{"formula": "monoclinic LiZn2V3O8", "sg": "C2/c, no. 15", "xc": "r²SCAN+U", "E(VB) − E(VB−1) in the spin channel of the valence-band maximum [eV]": 0.01}
{"formula": "tetragonal Y2MnPt3Ge4", "sg": "P-4m2, no. 115", "xc": "r2SCAN", "ρλ product along the least favorable axis [×10⁻¹⁶ Ω m²]": 30.7}
{"formula": "La5IrIn2", "sg": "Pbam", "xc": "r2SCAN", "density of states at the Fermi level with spin-orbit coupling [per eV per atom]": 0.93}
{"formula": "CuInHfSe4", "sg": "Imma", "xc": "r2SCAN", "average Bader volume of Cu [Å3]": 16.0, "average Bader volume of In [Å3]": 16.6, "average Bader volume of Hf [Å3]": 13.4, "average Bader volume of Se [Å3]": 30.1}
{"formula": "orthorhombic Ca2Au3Sn", "sg": "Fmmm, no. 69", "xc": "r2SCAN", "imaginary part of the dielectric constant due to interband transitions at 3 eV": 9.3, "imaginary part of the dielectric constant due to interband transitions at 5 eV": 6.2}
{"formula": "trigonal Cu2FeScO4", "sg": "P-3m1, no. 164", "xc": "r²SCAN+U", "zz component of the Cu electric-field-gradient tensor in its principal axis system [×10²¹ V/m²]": -8.42, "asymmetry parameter of the electric field gradient at Cu": 0.02, "magnitude of e²qQ/h at the Cu site [MHz]": 44.8, "highest Cu NQR frequency [MHz]": 22.4, "zz component of the Fe electric-field-gradient tensor in its principal axis system [×10²¹ V/m²]": 4.64, "asymmetry parameter of the electric field gradient at Fe": 0.01}
{"formula": "VB4O7", "sg": "Cmcm", "xc": "r²SCAN+U", "average on-site plus induced spin moment μ_s per V [μB]": 3}
{"formula": "Na5CmO5", "sg": "C2/m", "xc": "r2SCAN", "enthalpy of formation [eV/atom]": -1.92}
{"formula": "tetragonal NiPd2Pt", "sg": "P4/mmm, no. 123", "xc": "r2SCAN", "ħω_p [eV]": 6.55, "√⟨v_F²⟩ [×10⁵ m/s]": 4.08, "bulk resistivity × electron mean free path [×10⁻¹⁶ Ω m²]": 5.95, "minimum plasma frequency [eV]": 6.39, "largest principal plasma frequency [eV]": 6.87, "ρ × λ (best axis) [×10⁻¹⁶ Ω m²]": 5.46}
{"formula": "orthorhombic Ca2Ag3F7", "sg": "Cmc2_1, no. 36", "xc": "r2SCAN", "zz component of the Ca electric-field-gradient tensor in its principal axis system [×10²¹ V/m²]": 1.88, "asymmetry parameter of the electric field gradient at Ca": 0.14, "magnitude of e²qQ/h at the Ca site [MHz]": 1.85, "highest Ca NQR frequency [MHz]": 0.396}
{"formula": "Zr2Mn3Fe", "sg": "C2", "xc": "r2SCAN", "net spin moment [μB/atom]": 0.00}
{"formula": "monoclinic K3Ce2HfS6", "sg": "C2/m, no. 12", "xc": "r²SCAN+rVV10", "shortest Hf–S distance [Å]": 2.61, "shortest Ce–S distance [Å]": 2.86, "shortest K–S distance [Å]": 3.10}
{"formula": "monoclinic Gd(HF)(BF4)2F", "sg": "P2_1/m, no. 11", "case": "155Gd Mössbauer resonance", "xc": "r2SCAN", "δ(Gd) relative to the SmPd3 source [mm/s]": 0.67, "signed quadrupole coupling constant (QCC) of Gd [mm/s]": 6.43, "zz component of the Gd electric-field-gradient tensor in its principal axis system [×10²¹ V/m²]": 14.6, "asymmetry parameter of the electric field gradient at Gd": 0.06}
{"formula": "triclinic C6H6CdN4O4", "sg": "P-1, no. 2", "xc": "r²SCAN+rVV10", "valence-band density-of-states effective mass [mₑ]": 7.5, "N_V (300 K) [per cm³]": 5.2e+20, "E(VB) − E(VB−1) [eV]": 0.06}
{"formula": "cubic La4ZnSi", "sg": "F-43m, no. 216", "xc": "r2SCAN", "enthalpy of formation [eV/atom]": -0.32}
{"formula": "rhombohedral Ca2Ir3Al", "sg": "R-3m, no. 166", "xc": "r2SCAN", "enthalpy of formation [eV/atom]": -0.64}